When Cd2Ti3O8 (space group P63mc) is calculated with r²SCANh, the net moment is 0.00 μB/atom.

We ran DFT-r2SCAN on K3ThF7 (space group Cm) and found that its net moment is 0.00 μB/atom.